{"formula": "S-decorated O vacancy near the interface of amorphous SiO2 on amorphous InGaZnO4", "case": "6.4 Å into the amorphous InGaZnO4 from interface 1", "xc": "TASK", "remark": "one site in one model; a metastable level in HSE06; the glass itself may hold the carrier; includes a wider rearrangement of the stack; an unsure charge correction; the same calculation in HSE06 missed its lab check", "(+4/+3) charge transition level above the VBM of amorphous InGaZnO4 [eV]": 2.08, "(+3/+2) charge transition level above the VBM of amorphous InGaZnO4 [eV]": 0.19}